Calculated properties

Task: estimate the HSE06-D3(BJ)//r2SCAN+rVV10 result for the ligand transfer F* + SiCl3(CH3) → Cl* + SiFCl2(CH3), which hands Cl to a top Al atom (originally bonded to 2 O and 2 F) on a-Al₂O₃ with an areal fluorine density of 7.2×10¹⁴ cm⁻² (lateral cell area of 1.11 nm²) (remark: r2SCAN+rVV10 missed its lab check on barriers; one patch of a glass that a learned potential made; the barrier may be largely the molecule's release from another site; the surface is metastable, as it has a lower form).
Answer: Ea from the adsorbed state 0.75 eV, TS energy relative to separated reactants -0.07 eV, reverse barrier from the adsorbed products 0.78 eV and max_(i<j) (Ej − Ei) along the reaction path, including desorption 0.75 eV

Q: What does r2SCAN+rVV10 give for the reaction H2(g) + Cl* → H* + HCl(g) (exchange with a surface group; the two bonds swap partners) at a surface Si atom that is rebonded to a step on Cl-passivated Si(001)-(2×1) with rebonded SB step edges (4.73 nm² slab cell) (remark: not checked against measurements)?
A: The Ea from the adsorbed state is 1.99 eV, the transition state energy with respect to the isolated reactants is 1.90 eV and the reverse barrier from the adsorbed products is 1.07 eV.

Task: estimate the optB88-vdW//r2SCAN+rVV10 result for the reaction O-H* + Hf(MeCp)2Me(OMe) → O-Hf(MeCp)2(OMe)* + CH4 (Hf(MeCp)2Me(OMe) = methoxo(methyl)bis(methylcyclopentadienyl)hafnium) on methylated a-SiO₂ (SiOCH model) with 2.8 Si-CH₃ and 1.4 OH per nm² (lateral cell area: 1.45 nm²) (remark: r2SCAN+rVV10 missed its lab check on barriers; one patch of a glass that a learned potential made; the slab may have a lower form).
Answer: activation barrier relative to the adsorbed state 0.88 eV and TS energy relative to separated reactants -0.44 eV

Task: estimate the rev-vdW-DF2//r2SCAN+rVV10 result for the reaction GeH4(g) + Cl* → H* + GeH3Cl(g) (exchange with a surface group; the two bonds swap partners) at a surface Si atom on Si₀.₅Ge₀.₅(001)-2×1 with Cl surface coverage, in-plane lattice constant fixed to that of Si (ε = −2.0%) (2.36 nm² slab cell) (remark: not checked against measurements; one random arrangement of the alloy).
Answer: Ea from the adsorbed state 1.40 eV, transition state energy with respect to the isolated reactants 1.29 eV, reverse barrier from the adsorbed products 1.07 eV and ΔE‡_overall, largest rise from any state to a subsequent one, desorption step included 1.40 eV